When AgCuGa4Ni6 (space group I4/mmm) is calculated with HSEsol, the density of states within about 0.4 eV of the Fermi level is 0.317 states/eV per atom.
We ran HSE on ZrCrSi4C6 (space group Pmm2) and found that its density of states within about 0.4 eV of the Fermi level is 0.076 states/eV per atom, its spin polarisation near the Fermi level is 57.54 % and its largest spin moment on one atom is 2.168 μB.
We ran BLYP on Mg3CuTi4N8 (space group P1) (on the lattice of Mg3CdTi4N8) and found that its density of states within about 0.4 eV of the Fermi level is 0.324 states/eV per atom.
When In2Ru (space group P4/mmm) is calculated with WC, the density of states within about 0.4 eV of the Fermi level is 0.486 states/eV per atom.
We ran HSE on La2MnPt3As4 (space group P-4m2) (spins alternating (001) planes) and found that its density of states within about 0.4 eV of the Fermi level is 0.243 states/eV per atom and its largest spin moment on one atom is 4.290 μB.
When AgTiSnS4 (space group Imma) (-2% uniaxial strain along [001]) is calculated with GGA-PBEsol, the density of states within about 0.4 eV of the Fermi level is 0.327 states/eV per atom, the energy relative to the unstrained cell is 1.439 meV/atom and the uniaxial stress, positive in tension is -1.058 GPa.
When BCo6PbSn (space group F-43m) is calculated with GGA-PBEsol, the density of states within about 0.4 eV of the Fermi level is 1.288 states/eV per atom, the spin polarisation near the Fermi level is -28.59 % and the largest spin moment on one atom is 0.478 μB.
We ran optPBE-vdW on GaMn6Pb5Zr (space group P-6m2) (remark: not the ground state) and found that its density of states within about 0.4 eV of the Fermi level is 0.717 states/eV per atom, its spin polarisation near the Fermi level is -13.48 % and its largest spin moment on one atom is 2.542 μB.
When Cu6NiPt3Sc6 (space group P-6) (under 6 GPa) is calculated with r²SCAN, the density of states within about 0.4 eV of the Fermi level is 0.636 states/eV per atom.
We ran GGA-PBEsol on As4Cu2Sr3Zn2 (space group P-3m1) (under biaxial strain of -1.2% in the (0001) plane) and found that its density of states within about 0.4 eV of the Fermi level is 0.118 states/eV per atom, its energy relative to the unstrained cell is 3.225 meV/atom and its mean in-plane stress, positive in tension is -1.841 GPa.
When MoSe8Sn3 (space group P-3m1) is calculated with HSE, the density of states within about 0.4 eV of the Fermi level is 0.137 states/eV per atom.
We ran GGA-PBEsol on Pd10S7Se (space group P1) (ε_[010] = +2%, uniaxial) and found that its density of states within about 0.4 eV of the Fermi level is 0.429 states/eV per atom, its energy relative to the unstrained cell is 1.815 meV/atom and its uniaxial stress, positive in tension is 1.770 GPa.
When V5Co6Si (space group Cmmm) is calculated with GGA-PBEsol, the density of states within about 0.4 eV of the Fermi level is 1.067 states/eV per atom, the spin polarisation near the Fermi level is 31.39 % and the largest spin moment on one atom is 1.155 μB.
We ran PBEsol+D3(BJ) on AuSe (space group C2/c) and found that its density of states within about 0.4 eV of the Fermi level is 0.279 states/eV per atom.
When AsCu3S4 (space group Pc) is calculated with LDA, the density of states within about 0.4 eV of the Fermi level is 0.616 states/eV per atom.
We ran HSE on Au8TlZn2 (space group C2/m) and found that its density of states within about 0.4 eV of the Fermi level is 0.229 states/eV per atom.
When Bi8Ni3PdPt4 (space group P-3m1) is calculated with SOGGA, the density of states within about 0.4 eV of the Fermi level is 0.552 states/eV per atom.
We ran LDA on AuCoCu4Sn6 (space group P-3m1) (under 5 GPa) and found that its density of states within about 0.4 eV of the Fermi level is 0.422 states/eV per atom.
When GaN2Ti3 (space group P63/mmc) (under 10 GPa) is calculated with HSE, the density of states within about 0.4 eV of the Fermi level is 0.367 states/eV per atom.
When Al3AsSb2 (space group Cmcm) (ε_[001] = +1.2%, uniaxial) is calculated with r²SCAN, the density of states within about 0.4 eV of the Fermi level is 0.306 states/eV per atom, the energy relative to the unstrained cell is 1.006 meV/atom and the uniaxial stress, positive in tension is 1.087 GPa.
We ran GGA-PBEsol on CaIr3RhSr (space group R-3m) (R-3m site ordering, fraction of unlike pairs = 25%) and found that its density of states within about 0.4 eV of the Fermi level is 0.988 states/eV per atom and its energy relative to the R3m order is -7.581 meV/atom.
When Nb2Si6Ta (space group I212121) (I212121 site ordering, fraction of unlike pairs = 33%) is calculated with HSE, the density of states within about 0.4 eV of the Fermi level is 0.255 states/eV per atom.
When Ag2Au8GaIn (space group C2/m) (Immm configuration) is calculated with r²SCAN, the density of states within about 0.4 eV of the Fermi level is 0.283 states/eV per atom.
When Al3FeMn2 (space group P4/mmm) (under biaxial strain of -1% in the (001) plane) is calculated with GGA-PBEsol, the density of states within about 0.4 eV of the Fermi level is 0.867 states/eV per atom, the largest spin moment on one atom is 2.049 μB, the magnetocrystalline anisotropy (positive for an easy axis) is 0.075 meV/atom, the magnetocrystalline anisotropy per volume (positive for an easy axis) is 0.999 MJ/m³, the orbital moment of the most magnetic element is 0.040 μB and the mean in-plane stress, positive in tension is -2.090 GPa.
When Al2Cl2OTe (space group Pmmn) (under 1 GPa) is calculated with v2-sregTM, the density of states within about 0.4 eV of the Fermi level is 0.131 states/eV per atom.
When AgIn9Ni5 (space group P31m) (under biaxial strain of +1% in the (0001) plane) is calculated with HSE, the density of states within about 0.4 eV of the Fermi level is 0.245 states/eV per atom and the mean in-plane stress, positive in tension is 1.887 GPa.
We ran r²SCAN on Al4As3In2N3 (space group Cm) (lattice parameters set to Ga2Al4N3As3 values) and found that its density of states within about 0.4 eV of the Fermi level is 0.050 states/eV per atom.
We ran LDA on Al6PSb5 (space group Pmmm) and found that its density of states within about 0.4 eV of the Fermi level is 0.489 states/eV per atom.
We ran GGA-PBEsol on Cu3SbSe4 (space group Pc) and found that its density of states within about 0.4 eV of the Fermi level is 0.514 states/eV per atom and its energy relative to the I-42m order is 50.27 meV/atom.
When Al3GaNb4Ru4Ti4 (space group P-43m) is calculated with GGA-PBEsol, the density of states within about 0.4 eV of the Fermi level is 1.025 states/eV per atom, the spin polarisation near the Fermi level is 29.12 % and the largest spin moment on one atom is 0.737 μB.
We ran HSE on Ti4CoNi3 (space group Cm) (Cm order with 25% unlike pairs) and found that its density of states within about 0.4 eV of the Fermi level is 0.471 states/eV per atom.
We ran HSE on Nb2O6Sc (space group P21/c) and found that its density of states within about 0.4 eV of the Fermi level is 0.249 states/eV per atom.